DFT results

At the HSE06 level, PtZn8 (I4/mmm) shows a formation energy of -0.18 eV/atom. At the r2SCAN level, the point defect Fe_Mo in TaMo₂ (I4/mmm) (1 in 18) shows an energy of substitution of 1.17 eV.